Computed values

With DFT (r2SCAN), we obtain for monoclinic TbTaO4 (space group C2/c, No. 15) a density of 9.04 g/cm³ and an energy above competing phases of -66 meV/atom. Calculations on hexagonal Zr5Sb3Se (space group P63/mcm, No. 193) with DFT (PBEsol) yield a density of 7.96 g/cm³, an energy above competing phases of 18 meV/atom and a states at Fermi level of 0.63 per eV per atom. With r2SCAN+rVV10, we obtain for cubic CsCdBr3 a density of 4.86 g/cm³, an energy above competing phases of 18 meV/atom and a cohesive energy of 2.79 eV/atom. When CsCdBr3 (hexagonal, P63/mmc) is measured, the density is 4.77 g/cm³. Calculations on tetragonal GeAsTe2 (space group P4/mmm, No. 123) with r2SCAN+rVV10 yield a density of 6.53 g/cm³, an energy above competing phases of 109 meV/atom, a cohesive energy of 2.96 eV/atom and a states at Fermi level of 0.48 per eV per atom. With DFT (r2SCAN), we obtain for orthorhombic PrNiGe3 (space group Cmmm, No. 65) a density of 7.32 g/cm³, an energy above competing phases of 5 meV/atom and a states at Fermi level of 0.27 per eV per atom. Calculations on sphalerite (ZnS) with r2SCAN+rVV10 yield a density of 4.18 g/cm³ and a cohesive energy of 3.35 eV/atom. Experimentally, it has a density of 4.1 g/cm³ (zinc blende, average for mineral) and a cohesive energy of 609 kJ/mol, or 3.16 eV per atom (zinc blende). With DFT (r2SCAN), we obtain for orthorhombic Hf18Cu24Si12C (space group Amm2, No. 38) (no spin) a density of 10.37 g/cm³, a cohesive energy of 5.44 eV/atom and a states at Fermi level of 0.294 per eV per atom. Calculations on orthorhombic TlCu2O2 (space group Pbcm, No. 57) with DFT (r2SCAN) yield a density of 7.94 g/cm³, an energy above competing phases of 56 meV/atom and a cohesive energy of 3.73 eV/atom. Calculations on Y2Rh8BeGe12 (space group P-42m) (no spin) with DFT (r2SCAN) yield a density of 7.77 g/cm³, a cohesive energy of 4.89 eV/atom and a states at Fermi level of 0.386 per eV per atom. With DFT (r2SCAN), we obtain for hexagonal Sc6RuBi2 (space group P-62m, No. 189) a density of 6.28 g/cm³, an energy above competing phases of 3 meV/atom, a cohesive energy of 4.50 eV/atom and a states at Fermi level of 0.70 per eV per atom. With r2SCAN+rVV10, we obtain for rhombohedral MgZrO3 (space group R32, No. 155) a density of 4.70 g/cm³, an energy above competing phases of 95 meV/atom and a cohesive energy of 6.67 eV/atom. With DFT (r2SCAN), we obtain for CoNi3Si8 (space group Pm-3m) a density of 4.98 g/cm³, an energy above competing phases of -18 meV/atom, a cohesive energy of 5.06 eV/atom and a states at Fermi level of 0.12 per eV per atom. With r2SCANh, we obtain for hexagonal InMo3Se3 (space group P63/m, No. 176) a density of 6.67 g/cm³ and an energy above competing phases of -13 meV/atom. Calculations on MnAl7W8O32 (space group Cm) with r2SCAN+U yield a density of 7.69 g/cm³ and an energy above competing phases of 24 meV/atom. Calculations on monoclinic Tl2Zr3S6 (space group C2/m, No. 12) with DFT (r2SCAN) yield a density of 5.36 g/cm³, an energy above competing phases of 14 meV/atom, a cohesive energy of 5.02 eV/atom and a states at Fermi level of 0.38 per eV per atom. Calculations on monoclinic Cd2Sn2SbAs3 (space group C2, No. 5) with r2SCAN+rVV10 yield a density of 5.69 g/cm³, an energy above competing phases of 11 meV/atom and a cohesive energy of 2.83 eV/atom. Calculations on Cd2SiO4 (space group Pnma) with DFT (r2SCAN) yield a density of 4.85 g/cm³, an energy above competing phases of 47 meV/atom and a cohesive energy of 4.62 eV/atom. Calculations on tetragonal Hf2AlSi2 (space group P4/mbm, No. 127) with r2SCAN+rVV10 yield a density of 8.85 g/cm³, an energy above competing phases of 114 meV/atom, a cohesive energy of 5.94 eV/atom and a states at Fermi level of 0.62 per eV per atom. With DFT (r2SCAN), we obtain for hexagonal K3YSi2O7 (space group P63/mcm, No. 193) a density of 3.09 g/cm³, an energy above competing phases of -63 meV/atom and a cohesive energy of 5.71 eV/atom. With r2SCAN+rVV10, we obtain for tetragonal Mg2Hg2CdSe5 (space group I-4m2, No. 119) a density of 5.75 g/cm³, an energy above competing phases of 27 meV/atom and a cohesive energy of 2.80 eV/atom. With DFT (r2SCAN), we obtain for monoclinic Sc6Se2S3 (space group C2/m, No. 12) a density of 3.99 g/cm³, an energy above competing phases of 54 meV/atom, a cohesive energy of 5.25 eV/atom and a states at Fermi level of 0.46 per eV per atom. With r2SCAN+rVV10, we obtain for α-CsReO4 (space group I41/amd) a density of 5.16 g/cm³, an energy above competing phases of 16 meV/atom and a cohesive energy of 5.41 eV/atom. In experiments on CsReO4 (orthorhombic H0_4, Pnma), the density is 4.99 g/cm³. Calculations on wurtzite HgS with r2SCAN+rVV10 yield a density of 7.54 g/cm³, an energy above competing phases of 44 meV/atom, a cohesive energy of 2.11 eV/atom and a states at Fermi level of 0.00 per eV per atom. In experiments on HgS (phase not stated), the density is 8.124 g/cm³ (specific gravity relative to water) and the cohesive energy is 2.04 eV per atom (298 K). Calculations on Ni3Ir2 (space group C2/m) with DFT (r2SCAN) yield a density of 15.46 g/cm³, an energy above competing phases of 28 meV/atom, a cohesive energy of 5.63 eV/atom and a states at Fermi level of 1.09 per eV per atom. With r2SCAN+rVV10, we obtain for triclinic Bi7CoSb24S48 (space group P1, No. 1) a density of 4.99 g/cm³, an energy above competing phases of 42 meV/atom and a cohesive energy of 3.28 eV/atom. With optB86b-vdW, we obtain for MgGa2SiN4 (space group I-42m) a density of 4.62 g/cm³ and an energy above competing phases of 25 meV/atom. Calculations on Ag2CdSiS4 (space group I-42m) with r2SCAN+rVV10 yield a density of 4.58 g/cm³, an energy above competing phases of 15 meV/atom and a cohesive energy of 3.65 eV/atom. Calculations on marcasite-type RuTe2 (space group Pnnm, No. 58) (no spin) with r2SCAN+rVV10 yield a density of 8.63 g/cm³ and a cohesive energy of 4.31 eV/atom. In the lab, RuTe2 (pyrite, Pa-3) shows a density of 9.066 g/cm³. With DFT (r2SCAN), we obtain for Bi3ScO6 (space group Ia-3) a density of 8.10 g/cm³, an energy above competing phases of 123 meV/atom and a cohesive energy of 4.60 eV/atom. Calculations on tetragonal Li3Pd3Be2 (space group P4mm, No. 99) with DFT (r2SCAN) yield a density of 5.82 g/cm³, an energy above competing phases of 69 meV/atom, a cohesive energy of 3.46 eV/atom and a states at Fermi level of 0.29 per eV per atom. Calculations on Ca3Ni6SiB2 (space group R-3m) with DFT (r2SCAN) yield a density of 5.41 g/cm³, an energy above competing phases of 2 meV/atom, a cohesive energy of 4.68 eV/atom and a states at Fermi level of 0.39 per eV per atom. Calculations on orthorhombic Rb2PtAs2 (space group Cmcm, No. 63) with r2SCAN+rVV10 yield a density of 5.73 g/cm³, an energy above competing phases of -10 meV/atom and a cohesive energy of 3.38 eV/atom.